{"compound": "amorphous In-Zn mixed oxide with a molar In-to-Zn ratio of 1:5", "system": "O atom (bonded to 2 In and 2 Zn; 3.28 Å from the defect) at an O vacancy (charge 0; the missing O was bonded to 2 In and 2 Zn; nearest metals Zn at 1.7 Å, In at 1.9 Å, In at 2.3 Å, Zn at 2.3 Å and Zn at 2.9 Å)", "method": "r²SCAN", "remark": "such values missed their lab check; a learned potential made the glass; it may ionize in a larger cell", "¹⁷O C_Q [MHz]": -2.79, "EFG asymmetry parameter η": 0.35}
{"compound": "SiH(NMe2)3 adsorbed on hydroxylated wurtzite ZnO(0001), with 5.6 bridging OH per nm²", "system": "coverage 0.92 per nm², intact", "method": "RPBE-D3//r²SCAN+rVV10", "remark": "not checked against measurements; the slab has an unscreened polarization field; a bond of the surface opens", "E_slab+ads − E_slab − E_ads,free [eV]": -1.74}
{"compound": "polar orthorhombic (Pca21) HfO2 with La on 6.25% of the cation sites and compensating vacancies on 1.56% of the O sites", "system": "(111) film at 0% biaxial strain, one quasi-random Hf30La2O63 cell, uniform polarization reversal with the polar and spacer layers swapping roles", "method": "r²SCAN+rVV10", "remark": "not checked against measurements; another path to the same state is lower", "transition-state energy for polarization switching, relative to the initial polar state [meV per formula unit]": 81.1}
{"compound": "bilayer of PtSSe (Se-Pt-S from the bottom) on H-MoTe2 in AbA CbA stacking", "system": "sites lettered from the bottom, anions in capitals, strained to a common lattice", "method": "rev-vdW-DF2", "remark": "not checked against measurements; sensitive to the choice of valence shells", "energy measured from that of the AbA BaC registry [meV per unit cell]": 21.48, "spacing of the atomic planes bounding the van der Waals gap [Å]": 3.277}
{"compound": "wurtzite GaN", "space_group": "P63mc, #186", "system": "iridium dopant on a gallium site (IrGa), charge +2", "method": "r²SCAN", "average net Bader charge of 3 nitrogen atoms at a distance of 1.9 Å from the defect centre [e]": -1.30, "QTAIM charge of a single N atom 2.0 Å away from the defect centre [e]": -1.31, "QTAIM charge of a single N atom 3.1 Å away from the defect centre [e]": -1.61, "average net Bader charge of 7 gallium atoms at a distance of 3.2 Å from the defect centre [e]": 1.61, "average net Bader charge of 3 gallium atoms at a distance of 3.3 Å from the defect centre [e]": 1.61}
{"compound": "w-AlN", "system": "gold dopant on an aluminum site (AuAl), charge -1, spin 1/2, about C3v symmetry, nucleus: Al with 4 N at 1.86 to 1.91 Å, 3.11 Å from the atom with the most spin, mean of 3 alike", "method": "DD-PBE0 on HSE06 geometries", "remark": "the isotropic part lacks core polarization", "isotropic hyperfine parameter a for ²⁷Al [MHz]": -12.1, "²⁷Al dipolar hyperfine coupling b (A∥ = a_iso + 2b) [MHz]": -0.39}
{"compound": "splitting of surface-bound CH3O into surface-bound CH3 and one oxygen adatom on the molybdenum/silicon-terminated (110) face of tetragonal MoSi2", "method": "rev-vdW-DF2", "remark": "not checked against measurements", "reaction energy with each species adsorbed separately [eV]": -0.79}
{"compound": "monoclinic HfO2", "space_group": "P21/c", "system": "Ba on Hf's site next to Zr on Hf's site, charge -1, spin 1/2, about C1 symmetry", "method": "HSE06", "remark": "this charge is never the stable one", "total spin population on the Ba atoms [electrons]": 0.02, "total spin population on the Hf atoms [electrons]": -0.03, "total spin population on the O atoms [electrons]": 1.01, "total spin population on the Zr atoms [electrons]": 0.00}
{"compound": "pristine Cu(110) after an uptake of 8.4 Br atoms nm⁻²", "system": "recoil ejection of Br from the surface, kick along the outward normal to the Br atom, which has 2 Br-Cu bonds to the surface and is outermost, 0.72 nm² cell at 0 K, one trajectory after a recoil of 3.423 eV", "method": "r²SCAN molecular dynamics", "remark": "may be off, as the trajectory didn't conserve energy well", "rise in potential energy 21.04 fs into the simulation [eV]": 0.47, "rise in potential energy 38.76 fs into the simulation [eV]": 0.99, "rise in potential energy 63.13 fs into the simulation [eV]": 1.55, "rise in potential energy 86.88 fs into the simulation [eV]": 1.98, "rise in potential energy 120.6 fs into the simulation [eV]": 2.38, "rise in potential energy 156.47 fs into the simulation [eV]": 2.59}
{"compound": "indium vacancy near the interface of (110)-oriented In0.5Ga0.5As with Al2O3", "system": "2.6 Å into the In0.5Ga0.5As from interface 2, the lower (110) face of In0.5Ga0.5As against Al2O3, at a site bonded to 4 As", "method": "HSE06", "remark": "one site in one model; one charge is only metastable; includes a wider rearrangement of the stack; the defect moves or rebonds away from this site; not converged with the cell's size; a charge may be bound only by the small cell; an unsure charge correction; this method missed its lab check", "-1/-3 CTL relative to the In0.5Ga0.5As VBM [eV]": 0.82, "thermodynamic transition level (-1/-3), energy below the conduction band edge of In0.5Ga0.5As [eV]": -0.30, "Fermi level above the amorphous Al2O3 VBM at which charge states -1 and -3 have equal formation energy [eV]": 4.12, "trap depth below the conduction band of amorphous Al2O3, -1/-3 transition [eV]": 1.32}
{"compound": "the aqueous oxidation of the Si-Ge bond of SiF3-Ge(SiH3)3 (a cluster model of SiGe) by H2O2", "system": "3 further explicit waters, etchant at 1 mol/L, multistep oxidation", "method": "LC-ωPBE-D3(BJ)/SMD//B3LYP-D4", "remark": "this method missed its lab check", "Gibbs free energy of the reactant complex relative to the separated reactants at 25 °C [kJ/mol]": 33.9, "Gibbs free energy difference ΔG at 25 °C of transition state 1 (Si-O formation accompanied by H transfer) with respect to the sum of the isolated reactants [kJ/mol]": 29.7, "Gibbs energy of the addition intermediate at 25 °C measured from the isolated reactants [kJ/mol]": 27.5, "ΔG‡ of TS2 measured from the separated reactants at 25 °C (Ge–O formation with Si–Ge and O–O scission and H transfer) [kJ/mol]": 74.1, "G(product complex) − G(separated reactants) at 25 °C [kJ/mol]": -423.9}
{"compound": "Be atom inserted into amorphous Pd80Si20", "system": "relaxed from the largest voids, mean over sites", "method": "RPBE on r²SCAN geometries", "remark": "the same calculation in r2SCAN missed its lab check; a learned potential made the glass; single hops understate the barrier to diffusion", "minimum single-hop barrier [eV]": 0.58}
{"compound": "the reaction SiI3* → SiI2* + I* on Co/Si-terminated CoSi2(110)", "method": "rev-vdW-DF2", "remark": "not checked against measurements; an adsorbate has partly split", "reaction energy with each species adsorbed separately [eV]": -0.35}
{"compound": "rutile SnO2", "system": "palladium dopant on a tin site (PdSn), charge +1, spin 1/2, about C2v symmetry, nucleus: Sn with 6 O at 2.06 to 2.13 Å, 4.84 Å from the atom with the most spin", "method": "PBEsol on HSE06 geometries", "remark": "the isotropic part lacks core polarization", "isotropic ¹¹⁹Sn hyperfine coupling constant A_iso [MHz]": 7.73, "¹¹⁹Sn dipolar hyperfine coupling T (A∥ = a_iso + 2T) [MHz]": 0.14}
{"compound": "the reaction Ir(CH2CHCHCH2)(Cp)* → Ir(CH2CHCCH2)(Cp)* + H* on Ir(211)", "method": "rev-vdW-DF2", "remark": "this method missed its lab check; the barrier may be too low, as DFT didn't follow the whole path; DFT didn't follow the whole path", "activation energy from the adsorbed reactant [eV]": 0.28}
{"compound": "amorphous multicomponent oxide with In, Ga and Zn cations in a mole ratio of 1:2:1", "system": "O atom (bonded to 1 Ga and 3 Zn; 3.53 Å from the defect) at an O vacancy with one H 2.4 Å away (charge -1; as H on metal; the missing O was bonded to 3 Ga; the metals nearest to the vacant site are Ga at 1.4 Å, Zn at 2.0 Å, Ga at 2.3 Å, Zn at 3.0 Å and Ga at 3.2 Å)", "method": "HSE06 on r²SCAN geometries", "remark": "such values missed their lab check; a learned potential made the glass; metals trap two of the electrons, and in HSE06 such forms are almost never as stable as charge +1", "¹⁷O C_Q [MHz]": -2.27}
{"compound": "elementary step Si2H6* + * → SiH3SiH2* + H* on Mo5Si3(110) with Si termination", "method": "harmonic transition-state theory on r²SCAN+rVV10//rev-vdW-DF2", "remark": "the same calculation in rev-vdW-DF2 missed its lab check on barriers; it probably has a faster way to split; no saddle, as the path falls straight to the products; a reactant or product has no intact minimum", "300 °C reverse rate constant per site at unit coverages, log10(k/s⁻¹)": 6.3}
{"compound": "hexagonal La2O3", "system": "germanium dopant on a lanthanum site (GeLa), net spin 1 μB at charge 0 and 0 μB at charge -1, in a metastable form at charge -1", "method": "HISS + one-dimensional multiphonon theory with HSE06 coupling", "remark": "one charge is never the lowest (negative U); one vibration describes it poorly; depends on where the coupling is taken; such values missed their lab check badly, and real capture can be far faster", "direct nonradiative multiphonon electron capture cross section at T = 300 K, initial charge state 0 [cm²]": 1.9e-16}
{"compound": "amorphous In-Ga mixed oxide with a molar In-to-Ga ratio of 1:1", "system": "H atom (of a hydroxyl; nearest O at 0.978 and 1.93 Å; its O has Ga at 2.12 Å (which has 4 O), In at 2.15 Å (6 O), In at 2.24 Å (6 O)) at an O vacancy holding two H (charge +2; as one H on metal and a hydroxyl; the missing O was bonded to 2 In and 2 Ga; nearest metals Ga at 2.0 Å, In at 2.3 Å, Ga at 2.3 Å, In at 3.0 Å and In at 3.3 Å)", "method": "LAK on r²SCAN geometries", "remark": "such values missed their lab check, which had only other elements; a learned potential made the glass", "²H NMR quadrupolar coupling parameter C_Q [MHz]": 0.253, "EFG asymmetry parameter η": 0.01}
{"compound": "Ru2Al3", "space_group": "I4/mmm, #139", "system": "Ir dissolved, rich limits set by the pure elements or spontaneous vacancies, ignoring other compounds", "method": "RPBE on r²SCAN geometries", "remark": "the same calculation in r2SCAN missed its lab check", "activation energy for Ru-vacancy-mediated diffusion at equilibrium under Ru-rich conditions, referenced to the most stable site [eV]": 5.48, "equilibrium activation energy for diffusion by the Ru vacancy mechanism, relative to its most stable site (Al-rich limit) [eV]": 3.80}
{"compound": "gas-phase abstraction Mo(PhEt)2 + CH3 → Mo(cyclo[C(CHCH3)CHCHCHCHCH])(PhEt) + CH4", "system": "PhEt: ethylbenzene", "method": "PBE0-D3(BJ)//ωB97X-D3(BJ)", "remark": "the same calculation in ωB97M-V missed its lab check on transition metals' reaction enthalpies", "enthalpy of reaction at 298 K [kJ/mol]": -74.0}
{"compound": "amorphous Ga-Zn oxide (Ga:Zn = 1:2)", "system": "Ga atom (neighbours O at 1.82, 1.83 and 1.85 Å; H at 1.71 Å; nearest metal Zn at 3.07 Å; 1.71 Å from the defect) at an O vacancy holding one H (charge +1; as H on metal; the missing O was bonded to 3 Ga; nearest metals Ga at 1.8 Å, Ga at 1.9 Å, Ga at 2.5 Å, Zn at 3.4 Å and Zn at 3.6 Å)", "method": "LAK on r²SCAN geometries", "remark": "such values missed their lab check; a learned potential made the glass; includes a lasting rearrangement of the glass", "quadrupole interaction constant C_Q of the ⁷¹Ga nucleus [MHz]": 22.8, "EFG asymmetry parameter η": 0.57}
{"compound": "the reaction MoO2(acac)2* → MoO(acac)2* + O* on Mo(321) precovered with 5.4 CH3 per nm²", "system": "1.67 nm² cell, acac: acetylacetonate", "method": "harmonic transition-state theory on rev-vdW-DF2", "remark": "this method missed its lab check on clean surfaces' barriers; the barrier may be far too high, as the path may not begin at the reactant's lowest pose; the layer rearranges into a higher form than its reference, and a lower one may exist; the search may have missed a lower arrangement of the layer; may be too fast, as any rise to the separated fragments isn't counted", "log10 of the unblocked reaction probability per gas-surface encounter at 300 °C (no blocking by the layer)": 0.0}
{"compound": "PtSe2-supported SnSSe layer (S-Sn-Se bottom to top) in AbC AbC registry", "system": "sites lettered from the bottom, anions in capitals, strained to a common lattice", "method": "optB86b-vdW", "remark": "not checked against measurements", "calculated energy band gap [eV]": 0.21}
{"compound": "amorphous In-Zn oxide (In:Zn = 1:1)", "system": "O atom (bonded to 2 In and 1 Zn; to 2 In and 2 Zn without the defect; 3.51 Å from the defect) at an O vacancy holding one H (charge +1; as H on metal; the missing O was bonded to 1 In and 3 Zn; nearest metals In at 1.8 Å, Zn at 2.1 Å, Zn at 2.3 Å, Zn at 3.1 Å and Zn at 3.3 Å)", "method": "r²SCAN", "remark": "such values missed their lab check; a learned potential made the glass; includes a lasting rearrangement of the glass", "¹⁷O C_Q [MHz]": 5.26, "EFG asymmetry parameter η": 0.56}
{"compound": "Nb4N3", "space_group": "I4/mmm, #139", "system": "vacancy-mediated hafnium diffusion, on Nb's site, paired with a vacancy of Nb", "method": "RPBE on r²SCAN geometries", "remark": "the same calculation in r2SCAN missed its lab check", "Ea for diffusion at constant cv [eV]": 3.68}
{"compound": "Ag(111)-supported Nb5 cluster", "system": "lowest heaped or upright form", "method": "r²SCAN+rVV10", "closest Nb···Nb contact within the cluster [Å]": 2.51, "d_min(Ag_surf) [Å]": 2.84, "Q_Bader of the cluster [e]": 1.41, "net Hirshfeld spin moment of the cluster [Bohr magnetons]": 0.1, "cluster–support adhesion energy, E_adh (gas-phase cluster fixed in the adsorbed geometry as reference, positive for binding) [eV]": 7.40}
{"compound": "otherwise unpassivated Si(001)-(2×1)", "system": "reaction SiH2Cl* → SiH2* + Cl* (decomposition of an adsorbed fragment; the group's Cl moves to a surface Si atom that is three or more bonds from its site, and its Si atom bonds to a surface Si atom that is two bonds from its site) at the two atoms of one dimer (Ge-SiH2Cl and Ge-Cl), 2.36 nm² cell", "method": "r²SCAN+rVV10", "remark": "this method missed its lab check on barriers; a state with two lone dangling bonds may have a lower, spin-polarized form; the reference surface relaxed to a lower form", "activation energy barrier (Ea) [eV]": 0.54, "reverse barrier [eV]": 1.18}
{"compound": "B on Si's site with added H near the interface of HfO2 on Si(001)", "system": "0.0 Å into the amorphous HfO2 from interface 1, the upper (001) face of Si against HfO2", "method": "r²SCAN", "remark": "one site in one model; the passivant doesn't stay bonded at the defect; includes a wider rearrangement of the stack; the same calculation in HSE06 missed its lab check", "(+2/0) charge transition level above the Si VBM [eV]": 0.28}
{"compound": "β-Ga2O3", "space_group": "C2/m", "system": "Co on Ga's site, on the Ga site with 6 O neighbours at a mean 2.00 Å, net spin 2 μB at charge 0 and 3 μB at charge -1, in a metastable form at charge 0", "method": "HISS", "remark": "a lower electronic state was found; such values missed their lab check", "E_rel (q = 0, from the q = -1 geometry) [eV]": 1.30, "Huang–Rhys factor for lattice relaxation after the charge-state change -1 → 0, evaluated in charge state 0": 24, "effective phonon energy ħΩ in charge state 0, along the 0/-1 configuration coordinate [meV]": 50, "E_rel (q = -1, from the q = 0 geometry) [eV]": 1.39, "Huang–Rhys factor for lattice relaxation after the charge-state change 0 → -1, evaluated in charge state -1": 28, "effective phonon energy ħΩ in charge state -1, along the 0/-1 configuration coordinate [meV]": 45}
{"compound": "reaction Ru(chd)(CO)3* → Ru(chd)(CO)2* + CO* on Ru(10-15) precovered with 1.2 chd per nm²", "system": "1.69 nm² cell, chd: 1,3-cyclohexadiene", "method": "harmonic transition-state theory on r²SCAN+rVV10//rev-vdW-DF2", "remark": "the same calculation in rev-vdW-DF2 missed its lab check on clean surfaces' barriers; may be too fast, as any rise to the separated fragments isn't counted", "log10 of the unblocked reaction probability per gas-surface encounter at 300 °C (no blocking by the layer)": 0.0}
{"compound": "Ti:Hf0.5Zr0.5O2 in the antipolar Pbca phase, 12.5 cation% Ti", "system": "clamped to the polar phase's (111) plane at -2% biaxial strain, in its own lowest orientation, one quasi-random Hf14Zr14Ti4O64 cell", "method": "HSE06 on r²SCAN+rVV10 geometries", "remark": "not checked against measurements", "calculated energy band gap (counting any defect levels) [eV]": 4.69}